According to rev-vdW-DF2, H diffusing outward at the Pt(111) surface (weakest-bound H_ads of 7 per cell (14.8 atoms nm⁻²), starting 2.15–4.3 Å below the surface and ending in the first 2.15 Å below it, both at minimum-energy sites, coadsorbates staying on the surface) (remark: not checked against measurements) has an overall classical barrier height (ZPE excluded) of 0.07 eV, a ΔZPE‡ of -0.01 eV and a pre-exponential factor at 300 °C of 9.5e+12 s⁻¹.